- LaZrRh (P4/nmm): DFT (r2SCAN) electron occupation of the 4d subshell per rhodium atom 8.3, rhodium 4d band centre (filled states only, Fermi level at zero) -2.94 eV